Simulation summary

| Formula | Symmetry | System | Functional | Remark | Defect formation energy [eV] |
|---|---|---|---|---|---|
| CuAsSe2 | Pnma | neutral Cu interstitial, 32-atom cell, from the pure elements | r2SCAN+D3(BJ) | - | 0.82 |
| Ag4 Al3 | #1 | neutral V$_\text{Ag}$ center (site 4 of 4), supercell of 28 atoms, under aluminum-rich conditions | HSE06 | doubtful: it includes the strain energy of another functional's geometry | 0.60 |
| Ga1 Ir1 Zr4 | #97 | neutral V$_\text{Ir}$ center, pure-element reservoirs, 24-atom supercell | r2SCAN+SOC | doubtful: it includes the strain energy of another functional's geometry | 2.76 |
| ordered Hf$_{0.5}$Zr$_{1.5}$N | #164 | neutral Zr$_\text{i}$ center, pure-element reservoirs, 36-atom supercell | PBEsol | - | 5.74 |
| Al1 Ga2 Sb3 | #186 | neutral V$_\text{Al}$ center, pure-element reservoirs, 36-atom supercell | r2SCAN+D3(BJ)-ATM | doubtful | 2.59 |
| ordered InP$_{0.625}$Sb$_{0.375}$ | #8 | neutral V$_\text{In}$ center (site 2 of 8), pure-element reservoirs, 32-atom supercell | PBEsol | doubtful | 1.54 |
| Al1 Ga1 S3 | #155 | neutral V$_\text{Ga}$ center, pure-element reservoirs, 40-atom supercell | SevenNet-l3i5 (machine-learned potential) | - | 3.16 |
| Ni2CuIn | I-4m2 | neutral Ni vacancy (site 2 of 2), 32-atom cell, from the pure elements | r2SCAN+rVV10 | - | 0.54 |